At the sX-LDA level, MgCu2SnSe3Te in Cm shows a theoretical band gap Eg of 1.02 eV.

At the HSEsol+SOC level, MgCd4Te5 in R3m shows a theoretical band gap Eg of 1.30 eV.

At the hybrid DFT (HSE06) level, Sr4ZnCdBi4 in Cm shows a theoretical band gap Eg of 0.40 eV.

According to hybrid DFT (HSE06), Ta3Ru4Cu in Pmmm (+1.5% uniaxial strain along [001]) has a theoretical band gap Eg of 0.00 eV.

According to rVV10, SnPbSi2Te6 in P312 has a theoretical band gap Eg of 0.00 eV.

According to rev-vdW-DF2, AuAlSe2 in P-4m2 has a theoretical band gap Eg of 0.00 eV.

At the SCAN+rVV10 level, Ga2CO in P-4m2 shows a theoretical band gap Eg of 1.04 eV.

At the DFT-LDA level, Ga4BNP4 in R3m shows a theoretical band gap Eg of 0.00 eV.

According to GW (G0W0@HSE06), BeSe in P42/mnm has a theoretical band gap Eg of 4.43 eV. In experiments on BeSe (adamantine, F-43m), the band gap is 4.3 eV (300 K).

At the HISS level, In2ZrF6 in C2/m shows a theoretical band gap Eg of 3.60 eV.

At the CAM-B3LYP level, SrAl4O7 in C2/c (ε_biax = +2% in the (001) plane, all other strains zero) shows a theoretical band gap Eg of 8.52 eV. In experiments on SrAl4O7 (C2/c), the optical gap is 5.11 eV (powder, doped with 15% Dy3+, combustion synthesis, UV absorption).

According to HISS, SrMgZnGa2 in I-4m2 (at 2 GPa) has a theoretical band gap Eg of 0.00 eV.